First-principles data

When AgNaF6 [R-3, No. 148] (+1% uniaxial strain parallel to [1-100]) is calculated with DFT (r2SCAN), the lowest q = 0 optical phonon frequency ν_opt (minus sign if imaginary) is 91.90 cm⁻¹, the orientationally averaged electronic relative permittivity εr,∞ is 2.708 and the n∞ (orientational average) is 1.645. We ran PET-MAD-S 1.6 (machine-learned potential) on TiNb2C3 [Immm, No. 71] and found that its K0 is 250 GPa.